DFT results

* cubic SiC (space group F-43m), Si-site Ta at the 90° C-core Shockley partial, Burgers vector 1/6⟨112⟩, line along ⟨110⟩, glide plane (111), core structure: glide set, with the double-period reconstruction, one defect per 12.3 Å of line: DFT-r2SCAN nearest-neighbor distance of Ta at the dislocation core, charge state +1 2.01 Å, net atomic charge of Ta at the dislocation core from Löwdin population analysis, charge state +1 1.31 e, distance from the dislocation core center to the most stable site, q = +1 3.6 Å, excess Voronoi volume of its most stable site in the clean dislocation core, for charge state +1 6.6 %